First-principles data

According to PBEsol, Sc2Pd5PtSi (Cm, No. 8) has an energy of formation of -0.85 eV per atom. At the PET-MAD-S 1.6 (machine-learned potential) level, Mg5SSe4 (Imm2, No. 44) shows an energy of formation of -1.51 eV per atom. According to PBEsol+D3, SnO2 (Pnma, No. 62) (remark: doubtful: it includes the strain energy of another functional's geometry) has an energy of formation of -1.71 eV per atom. Experiment gives SnO2 (P42/mnm) a formation enthalpy of -138.7 kcal/mol (298 K, CO/CO2 equilibrium). At the MACE-MPA-0 (machine-learned potential) level, Fe8Si7Ge (R3) shows an energy of formation of -0.45 eV per atom. According to PBEsol, MoW3Pt8 (C2/m, No. 12) has an energy of formation of -0.38 eV per atom. At the vdW-DF-cx level, Pb2Sn2MgCdSe6 (C2) (remark: doubtful: it includes the strain energy of another functional's geometry) shows an energy of formation of -0.68 eV per atom. According to r2SCAN, TaWAu (P4/nmm, No. 129) has an energy of formation of -0.04 eV per atom. According to PET-OMat-S (machine-learned potential), ScRu4Sn3 (I4/mmm, No. 139) has an energy of formation of -0.32 eV per atom. At the PET-OMAD-S (machine-learned potential) level, Hf3WC4 (C2/m, No. 12) shows an energy of formation of -0.79 eV per atom. At the rev-vdW-DF2 level, GaSi2GeC3N (Pm, No. 6) shows an energy of formation of -0.17 eV per atom. According to MACE-MPA-0 (machine-learned potential), Ag12SiGeS2O16 (I-4m2, No. 119) has an energy of formation of -0.98 eV per atom. According to BEEF-vdW, MoWSe6 (Amm2, No. 38) has an energy of formation of 0.03 eV per atom.